Computed values

We ran r2SCAN on CrSi3 (space group P-1) and found that its mass density is 4.08 g/cc, its E_hull (compound itself excluded from the hull) is 101 meV atom⁻¹, its cohesive energy per atom is 4.47 eV/atom and its electronic density of states at the Fermi level N(E_F) is 0.15 per eV per atom.
When Cu3Ge (space group P63/mmc) is calculated with r2SCAN, the mass density is 8.83 g/cc, the cohesive energy per atom is 3.87 eV/atom and the electronic density of states at the Fermi level N(E_F) is 0.254 per eV per atom.